Simulation summary

compound; space group; method; result
MgZnS2; P-4m2; Boltzmann equation in r2SCAN+rVV10; "off-diagonal fraction κOD/κL at room temperature (BTE, r2SCAN) 0.54 %; κL anisotropy (max/min) at room temperature from the r²SCAN phonon BTE 1.24; lowest directional κL at room temperature (r2SCAN+vdW) 15.45 W/m-K; mean relative phonon linewidth at room temperature (BTE, r2SCAN) 1.01 %; average κL at room temperature (BTE, r2SCAN) 17.94 W/m-K"
FeCr₂Se₄; C2/m, #12; Boltzmann equation in r2SCAN; "off-diagonal fraction κOD/κL at room temperature (BTE, r2SCAN) 5.37 %; mean relative phonon linewidth at room temperature (BTE, r2SCAN) 2.02 %"
MgCdSi₂P₄; I4̄, #82; Boltzmann equation in r2SCAN; "off-diagonal fraction κOD/κL at room temperature (BTE, r2SCAN) 0.76 %; κL anisotropy (max/min) at room temperature from the r²SCAN phonon BTE 1.10; r2SCAN BTE phonon thermal conductivity κph in the direction of poorest heat conduction at room temperature 12.63 W/m-K; mean relative phonon linewidth at room temperature (BTE, r2SCAN) 0.74 %; average κL (r2SCAN, 300 K) 13.5 W/m-K"
Ca₃Al₂P₄; C2/c, #15; Boltzmann equation in r2SCAN+rVV10; "off-diagonal fraction κOD/κL at room temperature (BTE, r2SCAN) 10.71 %; lattice thermal conductivity anisotropy κ_max/κ_min at room temperature (dispersion-corrected r2SCAN) 1.4; lowest directional κL at room temperature (r2SCAN+vdW) 2.56 W/m-K; r2SCAN+vdW average phonon linewidth-to-frequency ratio at room temperature 1.6 %; average κL at room temperature (BTE, r2SCAN) 3.13 W/m-K"